Computed values

r²SCAN+rVV10 run on initially bare Rh(111), after adsorbing 12.1 H per nm², 0.75 nm² cell (remark: from a provisional projection; its electronic state is in doubt; r2SCAN+rVV10's magnetism here may be an artefact) finished: mean ICOHP of the intact Rh–Rh back bonds before modification, for surface Rh bonded to 2 H of the added atoms = -1.27 eV, final-state average ICOHP of the unbroken back bonds to Rh of surface Rh atoms having 2 added H neighbours = -1.15 eV